* pristine In0.5Ga0.5As(110), C atom (bonded to 2 H, C and S) of intact adsorbed EtSH, adsorbate coverage of 0.69 per nm²: HSE06 ΔSCF on r2SCAN+rVV10 geometries (remark: its lab check passed, but had no case like this; the alloy is an ordered stand-in) C 1s BE (vs. E_vac of the adsorbate-free surface, one-point calibration to experiment) 290.57 eV
* amorphous InGaZnO4 of low density (5.53 g/cm³), O atom (bonded to 1 Ga and 2 Zn; 2.67 Å from the defect) at an O vacancy with one H 2.7 Å away (charge -1; as H on metal; the missing O was bonded to 2 In and 1 Zn; the metals nearest to the vacant site are Zn at 1.7 Å, In at 1.7 Å, In at 2.3 Å, Zn at 3.2 Å and In at 3.3 Å): HSE06 on r2SCAN geometries (remark: such values missed their lab check; a learned potential made the glass; metals trap two of the electrons, and in HSE06 such forms are almost never as stable as charge +1) C_Q(¹⁷O) 5.14 MHz
* Q³ α-cristobalite SiO2(101) surface (4.9 SiOH nm⁻²), gain peak (mostly the antisymmetric C-H stretch of CH3 bonded to Al) in the infrared difference spectrum (after less before, reacting groups only, field normal to the surface, 20 cm-1 line width) of the step O-SiMe3* + AlMe2(OiPr) → O-AlMe(OiPr)* + SiMe4 (earlier: SiMe3(NMe2) binds at O-H and loses NMe2 as HNMe2), slab model with a cell area of 1.6 nm²: r2SCAN+rVV10 (remark: such values missed their lab check in r2SCAN+rVV10; the product may have lower forms) harmonic wavenumber 3075 cm^-1
* one Pd adatom at the A step of Ir(111), the step with a square microfacet: transition-state theory on RPBE with r2SCAN+rVV10's prefactor (remark: the same calculation in r2SCAN+rVV10 missed its lab check on barriers) ledge-diffusion hop rate per path along the step bottom at 25 °C 940 s⁻¹, ledge-diffusion hop rate per path along the step bottom at 100 °C 85000 s⁻¹, ledge-diffusion hop rate per path along the step bottom at 250 °C 1.5e+07 s⁻¹, ledge-diffusion hop rate per path along the step bottom at 400 °C 2.5e+08 s⁻¹
* boron nitride (F-43m, #216), complex formed by sulfur replacing nitrogen and carbon replacing nitrogen, charge +1, spin 1/2, about Cs symmetry, nucleus: N with 4 B at 1.53 to 1.59 Å, 2.57 Å from the atom with the most spin, mean of 2 alike: r2SCAN on HSE06 geometries (remark: the sign means little, as η is near 1) ¹⁴N NQCC 0.49 MHz
* homogeneous gas-phase protolytic reaction between Nb(CH3O)2Cl3 and CH3OH producing Nb(CH3O)3Cl2 and HCl: PW6B95-D3(BJ)//ωB97X-D3(BJ) (remark: the same calculation in ωB97M-V missed its lab check on activation energies) singlet TS enthalpy relative to isolated reactants (T = 298 K) 0.9 kJ/mol
* interstitial oxygen near the interface between amorphous HfO2 and the underlying amorphous InGa3Zn2O8, a-InGa3Zn2O8, 0.2 Å from interface 1, neighbours 1 Hf + 1 O + 1 Zn at q = 0, 1 Hf + 1 In + 1 Zn at q = -2: HISS (remark: one site in one model; includes a wider rearrangement of the stack; the defect moves or rebonds away from this site; not converged with the cell's size; its depth differs with its charge; the same calculation in HSE06 missed its lab check) ε(0/-2) − E_VBM, a-InGa3Zn2O8 2.50 eV
* NbN (P-6m2), Mn on Nb's site: optB86b-vdW on r2SCAN geometries (remark: not checked against measurements) solution energy of Mn relative to bulk Mn and bulk Nb 2.35 eV
* beta-gallium oxide, rhenium replacing gallium, charge +2, spin 1, on the Ga site with 6 O at a mean 2.00 Å, about C1 symmetry, nucleus: Re with 6 O at 1.88 to 2.05 Å, part of the defect and with the most spin: PBEsol on HSE06 geometries (remark: transition-metal guests' couplings missed their lab check; the orbital term is left out, and may be large) anisotropic ¹⁸⁷Re hyperfine constant b (A∥ = a + 2b) 111 MHz
* the reaction CH3CH2OH* → CH2CH2OH* + H* on Ru(0001) precovered with 5.9 CH3 per nm², 1.02 nm² cell: RPBE//rev-vdW-DF2 (remark: the reactant is unbound in this method, so this means little) barrier height from the adsorbed reactant to the transition state 1.22 eV
* ordered Hf0.5Zr0.5O2 (Pc, #7), complex formed by an oxygen vacancy defect and strontium replacing hafnium, polar orthorhombic phase, Hf and Zr in alternate (001) planes, charge -1, spin 1/2, on the O site with 2 Hf and 1 Zr at a mean 2.11 Å, about C1 symmetry, nucleus: O with 2 Hf at 2.04 to 2.26 Å and 2 Zr at 2.15 to 2.27 Å, 5.48 Å from the atom with the most spin: DD-PBE0 on HSE06 geometries isotropic hyperfine interaction with the oxygen-17 nucleus -9.22 MHz, anisotropic ¹⁷O hyperfine coupling constant b (A∥ = a + 2b) -1.43 MHz, ¹⁷O nuclear quadrupole coupling e²Qq/h -1.00 MHz, spin density integrated over the atom's Voronoi cell 0.009 electrons
* amorphous indium-zinc oxide (1:2 In:Zn), In atom (bonded to 5 O and 1 H; to 5 O without the defect; 2.24 Å from the defect) at interstitial H (charge -1; as H on metal; nearest metals In at 1.9 Å, Zn at 2.0 Å, In at 2.2 Å, In at 3.2 Å and In at 3.2 Å): r2SCAN (remark: such values missed their lab check, which had only other elements; a learned potential made the glass; usually not the lowest form at this charge) ¹¹⁵In NQCC (C_Q) -230 MHz, quadrupolar asymmetry 0.81
* amorphous solid Ti48Si12N40, melt-quench model: PBEsol (remark: a learned potential made the glass) density of states at the Fermi energy N(EF) 0.45 states/(eV atom)
* the aqueous equilibrium [WO2(H3SiO4)2(H2O)2] ⇌ [WO2(H3SiO4)2(OH)(H2O)]⁻ + H⁺, ligand, in any protonation state: silicate: r2SCAN-D4/SMD//B3LYP-D4 with 12 explicit outer waters (remark: the same calculation in ωB97M-V/SMD missed its lab check; the method's mean absolute error on like measurements is 2.6 log units) acid ionization constant (pK_a) at 25 °C 3.1
* diplatinum silicide (I4/mmm, #139), free-standing 2.96 nm thick (101) film, 27 atomic layers thick, terminated on each side by Pt 0.82 Å above the next Si plane before relaxation, current in the [010] direction at 300 K: PBEsol + non-self-consistent spin-orbit coupling on rescaled r2SCAN geometries (remark: not checked against measurements) ballistic Landauer conductance per width 14.6 G₀/nm, Sharvin conductance per unit cross section GSh/A 0.383 ×10¹⁵ S/m², bulk-normalized ballistic conductance per area 0.797, fraction of bulk conductivity at the same constant scattering time 0.622
* a parallel bilayer of WS2 on MoS2 sliding from AbA BcB to AbA CaC stacking, sites lettered from the bottom, anions in capitals, strained to a common lattice: optB86b-vdW (remark: not checked against measurements; this method probably binds layers somewhat too strongly) AbA CaC interlayer binding energy 24.95 meV Å⁻², interlayer sliding barrier starting from the AbA CaC configuration 15.44 meV per unit cell, interlayer sliding barrier per unit area starting from the AbA CaC configuration 1.780 meV Å⁻², sliding barrier out of AbA BcB stacking 14.53 meV per unit cell
* Ga on Si's site near the interface of Si3N4 on the polar faces of Al0.25Ga0.75N, 2.8 Å into the amorphous Si3N4 from interface 2, the N face, (000-1), of Al0.25Ga0.75N against Si3N4, at a site bonded to 4 N, Fermi level at the VBM of Al0.25Ga0.75N, against α-Ga and Si: HSE06 (remark: one site in one model; not converged with the cell's size; a hybrid's energy for a metal is a doubtful reference; not checked against measurements) ΔEf, charge state +1 -1.35 eV, ΔEf, charge state 0 0.84 eV, ΔEf, charge state -1 2.33 eV, ΔEf, charge state -3 11.67 eV
* one Ne atom on free-standing monolayer 1H-WS2 with a vacancy of one W and three of its S neighbours (cut from the upper face): HSE06-D3(BJ) on r2SCAN+rVV10 geometries (remark: r2SCAN+rVV10 missed its lab check on the few such cases measured; the defect has reconstructed, with an atom moved to another site) physisorption adsorption energy at the upper-surface minimum, negative if favorable -0.054 eV, adsorption energy (in its physisorption well on the way out below, negative if bound) -0.057 eV
* monoclinic hafnium oxide (P2_1/c, #14), complex formed by zirconium replacing hafnium and lanthanum replacing hafnium, charge 0, spin 1/2, about C1 symmetry, nucleus: Hf with 7 O at 2.00 to 2.29 Å, 2.1 Å from the atom with the most spin: PBEsol on HSE06 geometries spin density integrated over the atom's Voronoi cell -0.009 electrons
* gaseous NI2, name: nitrogen diiodide: G0W0@ωB97X-D3(BJ)//ωB97X-D3(BJ) (remark: not checked against measurements) BE of occupied level 13 (levels counted from the highest, degeneracies grouped) 19.9 eV, BE of occupied level 14 (levels counted from the highest, degeneracies grouped) 22.0 eV, BE of occupied level 15 (levels counted from the highest, degeneracies grouped) 25.8 eV, BE of occupied level 16 (levels counted from the highest, degeneracies grouped) 26.9 eV
* SiF3-SiF3 as a silicon cluster model, Si-Si bond oxidized by HO2⁻(aq), stepwise oxidative pathway, 1 M etchant, 3 added explicit waters: r2SCAN-D4/SMD//B3LYP-D4 (remark: this method missed its lab check) ΔG(separated reactants → reactant complex) at 25 °C 16.9 kJ/mol, G_rel of the 1st TS (forming Si–O bond, 25 °C, zero at separated reactants) 20.1 kJ/mol, relative Gibbs energy of intermediate 1 (adduct, 25 °C, separated reactants = 0) -100.0 kJ/mol, ΔG(separated reactants → transition state 2) for forming the Si–O bond at 25 °C -87.9 kJ/mol, relative free energy at 25 °C of the adduct formed as the second intermediate, with the sum of the isolated reactants set to zero -93.3 kJ/mol, Gibbs energy of the third transition state relative to the separated reactants (Si-O forms, Si-Si breaks, O-O breaks and 3 H transfers, 25 °C) -103.9 kJ/mol
* (0001) surface of β-Si3N4 covered with NH2 (6.0 nm⁻²) and NH (6.0 nm⁻²), reaction N-AlEt2* + NH3 + NH3 → N-AlEt(NH2)* + C2H6 + NH3 (co-reactant's ligand exchange; following N-H* + AlEt3 → N-AlEt2* + C2H6; the grafted Al is bonded to one N and two NH2 of the surface), computational cell spanning 1.50 nm^2: r2SCAN+rVV10 E_HOMO (slab, vs. vacuum, before reaction) -4.68 eV, lowest unoccupied orbital energy of the unreacted slab on the vacuum scale -0.77 eV, μz(TS) − μz(initial surface) per cell with z pointing out of the surface 0.33 e Å
* interstitial H in amorphous In-Ge oxide (In:Ge = 5:1), mean over samples, Fermi level at the conduction band minimum, against ½H2: HISS (remark: a learned potential made the glass; the activation energy is too high, to judge by measurements on In-Ga-Zn oxides) combined formation (lowest) and long-range migration energy, E_f + Eb, in the +1 charge state 0.17 eV
* C dangling bond (backed by three C, a C on a Si site of the top layer) with added S near the interface of SiO2 on the polar faces of 4H-SiC (model 4), 1.1 Å inside 4H-SiC from interface 1, SiO2/4H-SiC on the (0001) Si face: r2SCAN (remark: one site in one model; shallow levels aren't counted; a lower structure may be missing; its depth differs with its charge) equilibrium charge state for EF = E_VBM of 4H-SiC 0.00 e, equilibrium defect charge with EF aligned to the bottom of the conduction band of 4H-SiC -1 e
* N on Si's site with added H near the interface of Si3N4 on Si(001), 9.0 Å into the Si from interface 2: r2SCAN (remark: one site in one model; not checked against measurements) E_bind of H (isolated-atom reference, positive = stable against loss of the atom), same charge +1 with and without the atom 2.60 eV
* zirconium silicate (I4_1/amd, #141), complex formed by phosphorus replacing silicon and lanthanum replacing zirconium, most stable configuration of each charge state: HSE06 (remark: the supercell may bias an open shell's anisotropy; not checked against measurements) lowest eigenvalue of the elastic dipole tensor in charge state +1, with the Fermi level at the VBM (positive for lattice expansion) 21.1 eV, second-largest principal value of the elastic dipole tensor Pij at q = +1 with the Fermi level at the valence band edge (positive sign for expansion) 24.0 eV, maximum principal elastic dipole, charge +1, EF − E_VBM = 0 (positive for expansion) 25.0 eV
* hexagonal La2O3 (P-3m1), Fe on La's site, charge +3, spin 2, about C1 symmetry, nucleus: O with 1 Fe at 1.73 Å and 3 La at 2.65 to 2.79 Å, 1.73 Å from the atom with the most spin: PBEsol on HSE06 geometries (remark: this charge is never the stable one; a lower, rearranged state exists; not a gapped ground state in this method; the sign means little, as η is near 1) ¹⁷O nuclear quadrupole coupling e²Qq/h -1.86 MHz
* GaP (F-43m), interstitial H at the P core of the 30° Shockley partial, Burgers vector 1/6⟨112⟩, line along ⟨110⟩, glide plane (111), core structure: glide set, with its core atoms paired along the line, one defect per 15.4 Å of line: HSE06 on r2SCAN geometries (remark: the same calculation in r2SCAN missed its lab check in Si; includes the potential of a charged line, which depends on the cell) Eb to the dislocation (Eb > 0 attractive), EF at midgap, q_core = -1, q_bulk = +1 1.74 eV, segregation energy to the dislocation for charge state +1, sign chosen so that positive means attraction 0.32 eV, segregation energy to the dislocation for charge state -1, sign chosen so that positive means attraction 2.12 eV
* carbon interstitial (C_i) in the vicinity of the Al2O3–4H-SiC(0001) interface, 2.8 Å into the amorphous Al2O3 from interface 1, the Si face, (0001), of 4H-SiC against Al2O3, bonded to 1 Al + 2 O at charge +2, bonded to 2 Al + 1 H + 1 O at charge -2: HSE06 (remark: one site in one model; its rebonding leaves an atom further out short of a bond; the defect moves or rebonds away from this site; this method missed its lab check) effective electron correlation energy, U_eff, of the defect in charge state 0 0.92 eV, effective electron correlation energy, U_eff, of the defect in charge state -1 0.79 eV
* reaction Hf(MeCp)2* + H* → Hf(MeCp)* + MeCpH* on Si-terminated HfSi(210) (axes b < c < a), MeCpH: 1-methylcyclopentadiene: harmonic transition-state theory on r2SCAN+rVV10//rev-vdW-DF2 (remark: the same calculation in rev-vdW-DF2 missed its lab check on barriers; a lower minimum lies just before the saddle; only an estimate, as no saddle converged) log10 of the forward rate constant in s⁻¹ at 200 °C, per site at unit coverages 4.8, log10 of the forward rate constant in s⁻¹ at 300 °C, per site at unit coverages 6.3, log10 of the forward rate constant in s⁻¹ at 400 °C, per site at unit coverages 7.3
* gaseous In(SH)3, name: tris(sulfanyl)indium: binary-encounter-Bethe (BEB) theory on Hartree-Fock orbitals with an ωB97M-V threshold (remark: this method missed its lab check) maximum of the total ionization cross section σ_ion(E) for electron collisions 15.4 Å²
* hydroxylated monoclinic ZrO2(-111), with 2.3 terminal OH, 2.3 bridging OH and 2.3 H2O per nm², reaction O-H* + Si2Cl6 → O-Si(SiCl3)Cl2* + HCl (first ligand exchange; SiCl3 = trichlorosilyl), 1.33 nm² cell: r2SCAN+rVV10 ZPE correction to the pre-reaction adsorption energy 0.01 eV